At the r2SCAN level, a (102)-oriented surface of CuGe<sub>2</sub>La<sub>3</sub> (Pnma) shows a work function of 2.7 eV.